Simulation summary

Formula, Symmetry, Method, Remark, Formation energy from the elements [eV per atom], expt.
In4BNP4, R3m, DFT (r2SCAN), -, -0.02, -
Pt6Zn3Al2Ga, Cmmm, GAM, doubtful: it includes the strain energy of another functional's geometry, -0.70, -
LiRbTeBr4Cl2, C2, MACE-MPA-0+D3(BJ) (machine-learned potential), -, -1.30, -
Hg2AgMgTe4, Ama2, SOGGA, -, -0.18, -
Ga2PtNiZr8, P422, hybrid DFT (HSE06), -, -0.53, -
In2Ni2Mg3, R-3m, MACE-MPA-0 (machine-learned potential), -, -0.17, -
Pt2Cu3, I4/mmm, DFT (r2SCAN), -, -0.15, -
TaNbRu3Co3, P-4m2, DFT (r2SCAN), -, -0.10, -
AgPt4Ca, F-43m, RPA@r2SCAN, doubtful: it includes the strain energy of another functional's geometry, -0.51, -
Ni4VMg3, R-3m, DFT (r2SCAN), -, -0.09, -
Ag2RuBr6, R-3, revTPSS, doubtful: it includes the strain energy of another functional's geometry, -0.30, -
C2H4P4, Cc, DFT-LDA, doubtful: it includes the strain energy of another functional's geometry, 0.15, -
HgHf2C, Cmcm, DFT (r2SCAN), -, -0.75, -
SrB2PbO6, R-3, hybrid DFT (HSE06), -, -2.25, -
SnSiO4, P4122, DFT (r2SCAN), -, -2.14, -
B4P3Bi, I-42m, DFT (PBEsol), -, -0.03, -
V6PdPt, Pm-3, DFT (PBEsol), -, -0.31, -
WCuS4, P2/c, DFT (PBEsol), -, -0.29, -
Cu2Ca2PAs, P-6m2, rSCAN, -, -0.95, -
SrCaMg4Cu4, P-1, hybrid DFT (HSE06), -, -0.08, -
Al10WMo, P312, PET-OMat-S (machine-learned potential), -, -0.19, -
W2Si3Ge, Amm2, DFT (PBEsol), -, -0.32, -
potassium tetrahydridozincate, I4/mmm, LAK, -, -0.24, -
CsHSe, P21/m, DFT (PBEsol), -, -0.71, CsHSe (Pm-3m): formation enthalpy = -36.7 kcal/mol (298 K)